Calculated properties

* orthorhombic SnCuAg<sub>2</sub>S<sub>4</sub> [Fmm2, No. 42]: PET-OMat-S (machine-learned potential) ΔE<sub>f</sub> -0.23 eV per atom
* cubic ordered Zr<sub>0.5</sub>Ti<sub>0.5</sub>Zn<sub>2</sub> [F-43m, No. 216]: BEEF-vdW ΔE<sub>f</sub> -0.22 eV per atom
* Rb2InGaH4 [Amm2]: DFT-r2SCAN ΔE<sub>f</sub> -0.27 eV per atom
* tetragonal AlIn<sub>2</sub>Zr<sub>3</sub> [P4/mmm, No. 123]: AM05 ΔE<sub>f</sub> -0.42 eV per atom
* tetragonal ZnPd<sub>3</sub>In<sub>2</sub> [P4/mmm, No. 123]: optB88-vdW ΔE<sub>f</sub> -0.46 eV per atom
* Ti6W3NiPd2 [Immm]: DFT-r2SCAN ΔE<sub>f</sub> -0.24 eV per atom
* orthorhombic NiAuLaCa [Amm2, No. 38]: DFT-HSE06 (remark: doubtful: it includes the strain energy of another functional's geometry) ΔE<sub>f</sub> -0.46 eV per atom
* Ge2Si [I4/mcm]: SevenNet-l3i5 (machine-learned potential) ΔE<sub>f</sub> 0.37 eV per atom
* monoclinic W<sub>4</sub>Se<sub>3</sub>STe<sub>4</sub> [Cm, No. 8]: r²SCAN+D3(BJ) ΔE<sub>f</sub> -0.37 eV per atom
* tetragonal Co<sub>6</sub>MoTa [P4/mmm, No. 123]: DFT-HSE06 (remark: doubtful: it includes the strain energy of another functional's geometry) ΔE<sub>f</sub> 0.43 eV per atom
* Ba5Mg [P-62m]: DFT-PBEsol ΔE<sub>f</sub> 0.04 eV per atom
* tetragonal AlTiSe [P4/nmm, No. 129]: DFT-PBEsol ΔE<sub>f</sub> -0.68 eV per atom